Simulation summary

Formula	Case	Theory	Remark	¹¹⁵In nuclear quadrupole coupling constant (C_Q) [MHz]
amorphous InGaZnO₄ with a low mass density of 4.75 g cm⁻³	In atom (bonded to 5 O; 3.66 Å from the defect) at an O vacancy holding one H (charge +1; as H on metal; the missing O was bonded to 2 In and 1 Ga; nearest metals Ga at 1.9 Å, In at 2.1 Å, In at 2.5 Å, Ga at 3.3 Å and In at 3.7 Å)	HSE06 on r2SCAN geometries	such values missed their lab check, which had only other elements; a learned potential made the glass	108